Cu2ZnGeTeS3 [P1, no. 1], temperature: 600, bands: hse06, carriers: electrons, doping: 19 by r2SCAN's bands fitted to HSE06's (with spin-orbit coupling) → SOC-included HSE06 gap of the input bands 1.58 eV
rock-salt TiC [Fm-3m, no. 225] by r2SCAN+rVV10 → E_form -1.01 eV/atom; vs expt.: formation enthalpy = -185 kJ/mol (NaCl type, 298 K)